| compound | symmetry | system | functional | remark | result |
|---|---|---|---|---|---|
| Ti-substituted GaAs (F-43m, 3.12% Ti occupancy on the Ga site, 6.9×10²⁰ cm⁻³) | - | non-SOC calculation, ordered array of charge-neutral dopants, undoped r2SCAN cell parameters, dopant point group -42m | r²SCAN | not checked against measurements | calculated band gap E$_g$ of the undoped host 0.926 eV |
| bare W(110) | - | C atom (bonded to 3 H and N; one of 8 alike) of intact adsorbed Zr(NMe2)4, coverage 0.88 per nm² | RPBE ΔSCF on r²SCAN+rVV10 geometries | not checked against measurements; at best metastable, as a reacted form is lower | core-level C 1s binding-energy shift (relative to C bonded to 3 H and N in gaseous Zr(NMe2)4, a mean over 8 such atoms, after adding the adsorbate-free surface's work function) -0.64 eV |
| tantalum heminitride (Ta$_2$N) | P$\bar{3}$m1 | free-standing (0001) nanofilm (thickness 3.92 nm), atomic layers: 24, termination: Ta on N (both surfaces), as-cut outer layer spacing: 1.26 Å | r²SCAN | this method missed its lab check on elements' work functions | workfunction ϕ 4.91 eV |
| SiCl$_4$* → SiCl$_3$* + Cl* on Si-terminated Mo$_3$Si(110) with 4.4 Cl nm⁻² preadsorbed | - | surface cell area 1.35 nm² | rev-vdW-DF2 | this method missed its lab check on clean surfaces' barriers; DFT didn't follow the whole path; it binds differently on the clean surface; the clean surface's value is doubtful | TS energy shift, covered minus clean surface, gas-referenced -0.10 eV |